detailed balance with unit sticking on r²SCAN+rVV10//rev-vdW-DF2 gives CH3C(CH2)OH(ads) on Ru(10-15) (remark: the same calculation in rev-vdW-DF2 missed its lab check on binding energies) a log10 of the thermal desorption rate constant k_des in s⁻¹ at 200 °C of -5.6, a log10 of the thermal desorption rate constant k_des in s⁻¹ at 300 °C of -1.6 and a log10 of the thermal desorption rate constant k_des in s⁻¹ at 400 °C of 1.2. LAK on r²SCAN geometries predicts that an O atom (bonded to 4 Zn; 2.99 Å from the defect) at an O vacancy holding one H (charge -1; as H on metal; the missing O was bonded to 4 Zn; nearest metals Zn at 1.5 Å, Zn at 1.7 Å, In at 2.1 Å, Zn at 2.7 Å and Zn at 3.3 Å) in amorphous multicomponent oxide with In, Ga and Zn cations in a mole ratio of 1:1:4 (remark: such values missed their lab check; a learned potential made the glass; it may ionize in a larger cell; metals trap two of the electrons, and in HSE06 such forms are almost never as stable as charge +1) has a NQCC C_Q for ¹⁷O of -2.14 MHz. harmonic transition-state theory on rev-vdW-DF2 gives CH3NCH2* → CH3NCH* + H* on Rh(111) (remark: this method missed its lab check on barriers) a log10(k_1/s⁻¹), forward step, T = 200 °C of 10.1, a log10(k_1/s⁻¹), forward step, T = 300 °C of 10.7, a log10(k_1/s⁻¹), forward step, T = 400 °C of 11.1, a 300 °C reverse rate constant per site at unit coverages, log10(k/s⁻¹) of 6.9 and a log10 of the reactive sticking probability at 300 °C of 0.0. HSE06 on r²SCAN+rVV10 geometries gives Al0.75Sc0.25N in the NaCl (B1) structure containing 4.17% lanthanum on the metal sites (stress-free, Al34Sc12La2N48 SQS supercell, one configuration) (remark: this method missed its lab check) a computed band gap (counting any defect levels) of 2.45 eV.